Calculations on an O atom (bonded to 1 Ga and 3 Zn; 2.82 Å from the defect) at interstitial H (charge -1; as H on metal; nearest metals Zn at 1.6 Å, Zn at 1.7 Å, Zn at 2.5 Å, Zn at 3.0 Å and Ga at 3.0 Å) in amorphous gallium zinc oxide with an atomic Ga:Zn ratio of 1:5 with r²SCAN (remark: such values missed their lab check; a learned potential made the glass; usually not the lowest form at this charge; includes a lasting rearrangement of the glass) yield a ¹⁷O C_Q of 2.81 MHz and a quadrupole asymmetry parameter η of 0.52.